{"compound": "NiFe", "space_group": "#187", "method": "DFT (PBEsol)", "heat of formation [eV/atom]": 0.01}
{"compound": "InAl₂GaAs₃Sb", "space_group": "#1", "method": "vdW-DF-cx", "remark": "doubtful: it includes the strain energy of another functional's geometry", "heat of formation [eV/atom]": -0.29}